Calculated properties

ScOs$_{2}$Ga in Fm-3m by r²SCAN -> calculated band-gap energy 0.00 eV
LiBiSe$_{2}$ in P-3m1 by r2SCAN+rVV10 -> cell volume per atom 24.0 Å^3/atom
Na$_{2}$TiSe$_{3}$ in C2/m by r2SCAN+rVV10 -> bulk elastic modulus 42 GPa
InSiAsO6 in P2/m by HSE06 -> magnetic moment 0.00 μ_B/atom
KZnP in P6$_{3}$/mmc by r2SCAN+rVV10 -> magnetic moment 0.00 μ_B/atom
InSBr (001) in Pmmn by r²SCAN -> valence band maximum below the vacuum level 6.91 eV
VBO4 in I-4, carriers: holes by PBEsol, with HSE06's band energies -> acoustic scattering fraction of the p-type resistivity ρ$_{ac}$/ρ (nearest 5%) 35 %, hole density-of-states effective mass (HSE06 bands) 6.53 m_e
CoMnCr$_{4}$O$_{8}$ in F-43m, temperature: 300 by r2SCAN+U -> relative weight of four-phonon processes in the scattering of heat-conducting phonons at 300 K (r2SCAN+U Boltzmann transport) 3.0 %, MFP above which phonons contribute half of κ$_{L}$ at 300 K from the Boltzmann transport equation with r²SCAN+U 178.3 nm
KNa$_{3}$Li$_{2}$AlAs$_{3}$ in P-1 by r²SCAN -> density 2.71 g/cm³, formation energy with respect to competing phases 55 meV atom⁻¹, cohesive energy 2.62 eV/atom
MgFe2As2 in P2/c by r²SCAN -> formation energy per atom -0.24 eV/atom
HfTiNb$_{4}$ (101) in P4/mmm by r²SCAN -> E$_{surf}$ 1.98 J/m^2
Mo$_{2}$SiS$_{6}$ in P-3m1 by r2SCAN+rVV10 -> magnetic moment 0.00 μ_B/atom
zinc-blende BeS in F-43m by r2SCAN+rVV10 with the gap of HSE06, with independent particles -> max. principal optical refractive index extrapolated to zero photon energy 2.22, E$_{0}$ (Wemple-DiDomenico model) 8.8 eV
AgRuO$_{4}$ in I4$_{1}$/a by r²SCAN -> bulk elastic modulus 61 GPa
AgAuGaAlTe$_{4}$ in I-4 by r2SCAN+rVV10 -> formation energy per atom -0.30 eV/atom
Ga$_{3}$AlO$_{6}$ in R-3 by r²SCAN -> density 5.90 g/cm³, formation energy with respect to competing phases 21 meV atom⁻¹, cohesive energy 5.29 eV/atom